DFT results

hcp Ru(0001) capped with CsCl-type ScAl(110), stack order bottom → top, 10:4 coincidence-lattice match, strained by at most 0.9%, twist angle 6° between consecutive crystals' close-packed rows
functional: r2SCAN + Landauer transport
remark: this method missed its lab check on sharp joins of pure metals; an idealized interface
specific resistance: 2.77 fΩ m²
mean electron reflection probability (incident from the lower Ru): 86.3 %
mean electron reflection probability (incident from the upper ScAl): 40.5 %
Landauer conductance per area: 0.2292 ×10¹⁵ S/m²

the Σ67 (337)[1-10] symmetric tilt grain boundary in fcc Au
functional: r2SCAN + Landauer transport
remark: this method missed its lab check; a lower structure may exist; may depend on the cell's size; the boundary changed form in its last relaxation
specific resistance: 0.104 fΩ m²
mean electron reflection probability: 8.31 %
Landauer conductance per area: 0.7992 ×10¹⁵ S/m²

Σ5 (310)[001] symmetric tilt grain boundary in L12 Al3Sc
functional: LAK + Landauer transport
remark: the same calculation in r2SCAN missed its lab check on pure metals' clean boundaries
specific resistance: 1.81 fΩ m²
mean electron reflection probability: 51.1 %
Landauer conductance per area: 0.2823 ×10¹⁵ S/m²

Σ37 (610)[001] symmetric tilt grain boundary in fcc Ag
functional: PBEsol + Landauer transport
remark: the same calculation in r2SCAN missed its lab check
specific resistance: 0.0885 fΩ m²
mean electron reflection probability: 7.09 %
Landauer conductance per area: 0.8013 ×10¹⁵ S/m²

the hcp Ru(0001) / 4 atomic planes of bcc Ta(110) / fcc Rh(111) junction, listed from the bottom up, matched at 11:9:11 surface cells, strained by up to 0.3%, each crystal's close-packed rows turned from the last one's by 5° then 5°
functional: r2SCAN + Landauer transport
remark: this method missed its lab check on sharp joins of pure metals; an idealized interface; it has moments that may be an artifact
specific resistance: 1.68 fΩ m²
mean electron reflection probability (incident from the lower Ru): 73.2 %
mean electron reflection probability (incident from the upper Rh): 79.3 %
Landauer conductance per area: 0.4544 ×10¹⁵ S/m²

asymmetric 65° grain boundary (5 -2 11)/(-6 -1 9) in D022 Al3Ti
functional: LAK + Landauer transport
remark: the same calculation in r2SCAN missed its lab check on pure metals' clean boundaries; without spin, though a magnetic state lies lower
specific resistance: 1.92 fΩ m²
mean electron reflection probability (incident from the (5 -2 11) grain): 49.9 %
mean electron reflection probability (incident from the (-6 -1 9) grain): 51.0 %
Landauer conductance per area: 0.2631 ×10¹⁵ S/m²

(30-31) twin boundary in WC-type WC
functional: PBEsol+SOC + Landauer transport
remark: the same calculation in r2SCAN missed its lab check on pure metals' clean boundaries
specific resistance: 16.4 fΩ m²
mean electron reflection probability: 81.9 %
Landauer conductance per area: 0.04998 ×10¹⁵ S/m²

bcc Mo(110) / Lu-terminated C15 Al2Lu(111) junction, layers bottom-up, 14:4 surface cells, max. strain 2.9%, close-packed directions parallel
functional: r2SCAN + Landauer transport
remark: this method missed its lab check on sharp joins of pure metals; an idealized interface; it has moments that may be an artifact
specific resistance: 2.19 fΩ m²
mean electron reflection probability (incident from the lower Mo): 75.3 %
mean electron reflection probability (incident from the upper Al2Lu): 48.0 %
Landauer conductance per area: 0.2817 ×10¹⁵ S/m²

the Al-rich antiphase boundary on (1 0 0) with displacement vector 1/2[1 -1 1] in CsCl-type ScAl
functional: LAK + Landauer transport
remark: the same calculation in r2SCAN missed its lab check on pure metals' clean boundaries; without spin, though a magnetic state lies lower
specific resistance: 2.22 fΩ m²
mean electron reflection probability: 45.2 %
Landauer conductance per area: 0.2038 ×10¹⁵ S/m²

the fcc Rh(111) / C40 NbSi2(0001) junction, listed from the bottom up, matched at 3:1 surface cells, strained by up to 1.5%, close-packed rows parallel
functional: LAK + Landauer transport
remark: the same calculation in r2SCAN missed its lab check on sharp joins of pure metals; an idealized interface
specific resistance: 2.91 fΩ m²
mean electron reflection probability (incident from the lower Rh): 90.2 %
mean electron reflection probability (incident from the upper NbSi2): 36.4 %
Landauer conductance per area: 0.2174 ×10¹⁵ S/m²

slab of Ta-terminated rocksalt TaN(111) (7 atomic layers) sandwiched between two C11b WSi2(110) electrodes, layers given from bottom to top, coincidence supercell of 3:7:3 surface cells, strain ≤ 3.4%, close-packed directions rotated by 19° then 19° from one crystal to the next
functional: PBEsol+SOC + Landauer transport
remark: the same calculation in r2SCAN missed its lab check on sharp joins of pure metals; an idealized interface; sensitive to the cell, as the crystal has few channels; a lower structure may exist
specific resistance: 15.9 fΩ m²
mean electron reflection probability: 68.4 %
Landauer conductance per area: 0.04296 ×10¹⁵ S/m²

Σ3 asymmetric tilt grain boundary in face-centred cubic rhodium that joins an (771) plane to an (113) plane about the [1-10] tilt axis
functional: LAK + Landauer transport
remark: the same calculation in r2SCAN missed its lab check
specific resistance: 0.227 fΩ m²
mean electron reflection probability (incident from the (771) grain): 34.3 %
mean electron reflection probability (incident from the (113) grain): 35.5 %
Landauer conductance per area: 1.538 ×10¹⁵ S/m²

(115) symmetric tilt boundary with tilt axis [1-10] in C11b WSi2
functional: r2SCAN + Landauer transport
remark: this method missed its lab check on pure metals' clean boundaries; sensitive to the cell, as the crystal has few channels; may not be converged
specific resistance: 6.95 fΩ m²
mean electron reflection probability: 51.6 %
Landauer conductance per area: 0.07429 ×10¹⁵ S/m²

the Σ7 (21-30) twin boundary in WC-type TaN
functional: r2SCAN + Landauer transport
remark: this method missed its lab check on pure metals' clean boundaries; may include another fault beside the boundary; a lower structure may exist; sensitive to the cell, as the crystal has few channels
specific resistance: 355 fΩ m²
mean electron reflection probability: 92.5 %
Landauer conductance per area: 0.002609 ×10¹⁵ S/m²

(3 3 10) symmetric tilt boundary with tilt axis [1-10] in C11b MoSi2
functional: r2SCAN + Landauer transport
remark: this method missed its lab check on pure metals' clean boundaries; sensitive to the cell, as the crystal has few channels; may not be converged
specific resistance: 15.9 fΩ m²
mean electron reflection probability: 68.3 %
Landauer conductance per area: 0.04297 ×10¹⁵ S/m²

(20-25)[1-210] symmetric tilt grain boundary of hcp Ru
functional: PBEsol + Landauer transport
remark: the same calculation in r2SCAN missed its lab check
specific resistance: 0.455 fΩ m²
mean electron reflection probability: 44.2 %
Landauer conductance per area: 0.9721 ×10¹⁵ S/m²

Σ27 (552)[1-10] symmetric tilt grain boundary in CsCl-type NiAl
functional: r2SCAN + Landauer transport
remark: this method missed its lab check on pure metals' clean boundaries
specific resistance: 1.01 fΩ m²
mean electron reflection probability: 51.6 %
Landauer conductance per area: 0.5096 ×10¹⁵ S/m²

fcc Cu(111) / fcc Rh(111) interface, listed from the bottom up, coherent, strained by up to 3.1%, close-packed rows parallel
functional: LAK + Landauer transport
remark: the same calculation in r2SCAN missed its lab check; an idealized interface
specific resistance: 0.385 fΩ m²
mean electron reflection probability (incident from the lower Cu): 14.3 %
mean electron reflection probability (incident from the upper Rh): 58.8 %
Landauer conductance per area: 0.9503 ×10¹⁵ S/m²

(0001) hcp Ru/(110) bcc Mo heterojunction, stack order bottom → top, 12:11 coincidence-lattice match, strained by at most 2%, twist angle 14° between consecutive crystals' close-packed rows
functional: LAK + Landauer transport
remark: the same calculation in r2SCAN missed its lab check; an idealized interface
specific resistance: 0.923 fΩ m²
mean electron reflection probability (incident from the lower Ru): 64.3 %
mean electron reflection probability (incident from the upper Mo): 46.8 %
Landauer conductance per area: 0.6014 ×10¹⁵ S/m²

bcc W(110) / D022 Al3Ti(112) junction, layers bottom-up, 12:3 surface cells, max. strain 1.1%, close-packed directions parallel
functional: PBEsol + Landauer transport
remark: the same calculation in r2SCAN missed its lab check on sharp joins of pure metals; an idealized interface
specific resistance: 2.10 fΩ m²
mean electron reflection probability (incident from the lower W): 69.7 %
mean electron reflection probability (incident from the upper Al3Ti): 46.3 %
Landauer conductance per area: 0.2759 ×10¹⁵ S/m²

C54 TiSi2(001) / C11b WSi2(110) junction, listed from the bottom up, strained by up to 2.7%, close-packed rows parallel, with a the shortest axis and c the longest
functional: LAK + Landauer transport
remark: the same calculation in r2SCAN missed its lab check on sharp joins of pure metals; an idealized interface; sensitive to the cell, as the crystal has few channels
specific resistance: 9.00 fΩ m²
mean electron reflection probability (incident from the lower TiSi2): 87.0 %
mean electron reflection probability (incident from the upper WSi2): 43.5 %
Landauer conductance per area: 0.07250 ×10¹⁵ S/m²

symmetric Σ17(223)[1-10] tilt boundary in face-centered cubic aluminum
functional: LAK + Landauer transport
remark: the same calculation in r2SCAN missed its lab check
specific resistance: 0.371 fΩ m²
mean electron reflection probability: 33.7 %
Landauer conductance per area: 0.9092 ×10¹⁵ S/m²

bcc-Mo(110)/7-monolayer bcc-W(110)/bcc-Mo(110) stack, bottom layer first, strain at most 0.4%, close-packed rows parallel
functional: PBEsol + Landauer transport
remark: the same calculation in r2SCAN missed its lab check on sharp joins of pure metals; an idealized interface
specific resistance: 0.401 fΩ m²
mean electron reflection probability: 32.4 %
Landauer conductance per area: 0.8067 ×10¹⁵ S/m²

CsCl-type RuAl(110) / 6 atomic planes of rock-salt TiN(001) / CsCl-type RuAl(110) junction, layers given from bottom to top, coincidence supercell of 7:10:7 surface cells, strain ≤ 0.9%, close-packed directions rotated by 9° then 9° from one crystal to the next
functional: PBEsol + Landauer transport
remark: the same calculation in r2SCAN missed its lab check on sharp joins of pure metals; an idealized interface
specific resistance: 4.19 fΩ m²
mean electron reflection probability: 85.1 %
Landauer conductance per area: 0.2031 ×10¹⁵ S/m²

Σ5 (310)[001] symmetric tilt grain boundary in θ-CuAl2
functional: LAK + Landauer transport
remark: the same calculation in r2SCAN missed its lab check on pure metals' clean boundaries; may include another fault beside the boundary
specific resistance: 0.524 fΩ m²
mean electron reflection probability: 32.3 %
Landauer conductance per area: 0.6163 ×10¹⁵ S/m²

hcp Ru(0001) / 7.3 F atoms per nm² / CsCl-type NiAl(110) junction, layers bottom-up, 13:7 surface cells, max. strain 1.1%, close-packed directions parallel
functional: PBEsol + Landauer transport
remark: the same calculation in r2SCAN missed its lab check on sharp joins of pure metals; an idealized interface; a lower structure may exist
specific resistance: 1.99 fΩ m²
mean electron reflection probability (incident from the lower Ru): 78.5 %
mean electron reflection probability (incident from the upper NiAl): 65.1 %
Landauer conductance per area: 0.3611 ×10¹⁵ S/m²

(10-13)[1-210] symmetric tilt grain boundary of hcp Zr
functional: LAK + Landauer transport
remark: the same calculation in r2SCAN missed its lab check
specific resistance: 3.21 fΩ m²
mean electron reflection probability: 63.4 %
Landauer conductance per area: 0.1977 ×10¹⁵ S/m²

the asymmetric 71° grain boundary (0 0 1)/(-2 0 1) in δ-Ni2Si
functional: r2SCAN + Landauer transport
remark: this method missed its lab check on pure metals' clean boundaries
specific resistance: 1.66 fΩ m²
mean electron reflection probability (incident from the (0 0 1) grain): 48.2 %
mean electron reflection probability (incident from the (-2 0 1) grain): 54.0 %
Landauer conductance per area: 0.3085 ×10¹⁵ S/m²

bcc W Σ3[1-10](55-4)/(-1-18) ATGB
functional: r2SCAN + Landauer transport
remark: this method missed its lab check; may not be converged
specific resistance: 1.27 fΩ m²
mean electron reflection probability (incident from the (55-4) grain): 51.2 %
mean electron reflection probability (incident from the (-1-18) grain): 53.3 %
Landauer conductance per area: 0.4106 ×10¹⁵ S/m²

Al-terminated θ-CuAl2(110) / 3 atomic planes of Ta-terminated rock-salt TaN(111) / Al-terminated θ-CuAl2(110) junction, layers given from bottom to top, coincidence supercell of 3:7:3 surface cells, strain ≤ 2.1%, close-packed directions rotated by 17° then 17° from one crystal to the next
functional: PBEsol + Landauer transport
remark: the same calculation in r2SCAN missed its lab check on sharp joins of pure metals; an idealized interface; a layer is distorted or partly rebuilt; may not be converged
specific resistance: 2.04 fΩ m²
mean electron reflection probability: 65.2 %
Landauer conductance per area: 0.3189 ×10¹⁵ S/m²

Σ5 (210)[001] symmetric tilt grain boundary in bcc Ta
functional: PBEsol+SOC + Landauer transport
remark: the same calculation in r2SCAN missed its lab check; may include another fault beside the boundary; may depend on the cell's size
specific resistance: 1.16 fΩ m²
mean electron reflection probability: 67.3 %
Landauer conductance per area: 0.5821 ×10¹⁵ S/m²

fcc Rh(111) / one sheet of h-BN / fcc Rh(111) junction, listed from the bottom up, matched at 13:16:13 surface cells, strained by up to 1.8%, each crystal's close-packed rows turned from the last one's by 14° then 14°, the two leads aligned, taking the sheet's zigzag rows
functional: LAK + Landauer transport
remark: the same calculation in r2SCAN missed its lab check on sharp joins of pure metals; an idealized interface; a layer is distorted or partly rebuilt
specific resistance: 2.45 fΩ m²
mean electron reflection probability: 84.5 %
Landauer conductance per area: 0.3445 ×10¹⁵ S/m²